crystal & space group & method & result \\
\hline
Cs12O3Te2 & R-3m & r2SCAN+rVV10 & atomic volume 50.3 Å³ per atom \\
Ru$_{4}$Ga$_{3}$Ge & Pmmm & r2SCAN & formation energy -0.32 eV per atom \\